First-principles data

We ran r²SCAN+rVV10 on Cd2CuCsSe3 (Ama2) and found that its density is 5.58 g/cm³, its energy above competing phases is 55 meV/atom and its cohesive energy is 2.99 eV/atom.

When WZnCa2N4 (I-4) is calculated with r2SCAN, the density is 5.34 g/cm³, the energy above competing phases is 57 meV/atom and the cohesive energy is 5.03 eV/atom.

We ran r2SCAN on Pt2Li2H3 (Cmmm) and found that its density is 10.56 g/cm³, its energy above competing phases is 31 meV/atom, its cohesive energy is 3.53 eV/atom and its states at Fermi level is 0.16 per eV per atom.

When Li2Be3Ge (R-3m) is calculated with r2SCAN, the density is 2.71 g/cm³, the energy above competing phases is 214 meV/atom, the cohesive energy is 3.06 eV/atom and the states at Fermi level is 0.16 per eV per atom.